First-principles data

- CdZnSSe (P3m1): SevenNet-0 (machine-learned potential) (remark: without LO-TO splitting) highest zone-center phonon 261 cm-1
- WS₃ (tungsten trisulphide) (#191): PET-OMat-S (machine-learned potential) (remark: doubtful: it includes the strain energy of another functional's geometry) formation energy -0.04 eV/atom
- SnGe₃S₂Se₂ (#6): rVV10 lattice constant a 4.459 Å, lattice constant b 3.921 Å, lattice constant c 11.21 Å, density 4.733 g/cm³, mean distance to the nearest neighbour 2.535 Å, β of the conventional cell 90.44 °
- Zn2SSe (R3m): PET-OMAD-S (machine-learned potential) volume 20.8 Å³/atom
- Bi2Te3-type diindium tritelluride: PBE+D3(BJ) density 6.784 g/cm³, mean distance to the nearest neighbour 2.950 Å, lattice constant a 4.285 Å, lattice constant c 28.29 Å, mean distance from the In site to its 6 nearest neighbours 3.017 Å [experimental value: a = 4.27, c = 29.65 Å (tetradymite type, high-pressure phase); In2Te3 (β, F-43m): density 5.73 g/cm³ (300 K)]
- C15 V₂Zr (#227): DFT (r2SCAN) density 6.498 g/cm³, mean distance to the nearest neighbour 2.743 Å, lattice constant a 7.336 Å, mean distance from the Zr site to its 16 nearest neighbours 3.075 Å [experimental value: density 6.4 g/cm³, a = 7.44 Å (C15, X-ray diffraction)]
- Mg₂GeO₄ (magnesium orthogermanate) (#164), +1% biaxial strain in the (0001) plane, other dimensions held: HSE06@PBE computed smallest direct gap 5.049 eV [experimental value: Mg2GeO4 (spinel, Fd-3m): optical gap 5.1 eV (film, spectroscopic ellipsometry)]
- Al₂Ru (#139), +1% biaxial strain in the (001) plane, other dimensions held: DFT-PBEsol lowest optical phonon at the zone centre (negative if imaginary) 243.1 cm⁻¹
- Zr₃GeO₈ (#166): rigid-ion Morse (force field) (remark: without LO-TO splitting) highest zone-center phonon 768 cm-1
- LiInTe2 (R3m), +2% biaxial strain in the (0001) plane, other dimensions held: DFT-PBE mean in-plane stress, positive in tension 1.176 GPa
- MoAl (#65): DFT-PBE (remark: without LO-TO splitting) highest zone-center phonon 351 cm-1
- omeiite (OsAs₂) (#58): DFT-PBE elastic Debye temperature 421.4 K
- ordered RuGe₀.₂₅Si₀.₇₅ (#146): DFT (r2SCAN) computed smallest direct gap 0.363 eV
- ordered In₀.₅Sc₀.₅N (#156), -2% uniaxial strain along [1-100]: rev-vdW-DF2 (remark: doubtful) hole mass (harmonic mean over directions) 0.492 m_e
- Gd2OsC4 (Ibam): PBE+U formation energy -0.15 eV/atom
- tetragonal lead titanium oxide, +2% biaxial strain in the (001) plane: DFT-PBEsol mean electronic relative permittivity 7.527, long-wavelength refractive index (mean over directions) 2.744 [experimental value: unstrained PbTiO3 (P4mm): electronic permittivity 6.25; unstrained PbTiO3 (tetragonal, P4mm): refractive index 2.75 (at 589 nm)]